Computed values

According to r2SCAN+rVV10, neutral Al_Ru in Mo₅RuAl₂ in P4̄m2, #115 (32-atom supercell) has a density of states N(E) averaged over approximately EF ± 0.4 eV of 0.513 states/eV per atom.